First-principles data

Crystal, Space group, Case, Method, Remark, "Vertical PL energy, conduction band electron captured by the defect at q = -3 [eV]", "Vertical excitation energy from the defect level to the CBM, initial charge state -4 [eV]", "Photon energy of vertical emission on hole capture at charge -4, if radiative [eV]", Vertical optical transition energy for hole ionization at q = -3 [eV]
HfO2, Pca21, "vacancy of Hf, net spin 1 μB at charge -3 and 0 μB at charge -4, in a metastable form at charge -4", DD-r2SCAN, one charge is never the lowest (negative U); such values missed their lab check, 2.77, 6.05, 0.83, 4.10